Simulation summary

In$_3$AlN$_4$ (space group P-43m)
functional: HSEsol
remark: doubtful: it includes the strain energy of another functional's geometry
energy of mixing from AlN and InN in the F-43m structure: 34.95 meV/atom